DFT results

Q: What does vdW-DF2 give for the (001) face of orthorhombic LaRhGe2 (Cmcm, orthorhombic) (t_film = 6.5 Å) (remark: doubtful: it includes the strain energy of another functional's geometry)?
A: The surface energy is 0.7 J/m².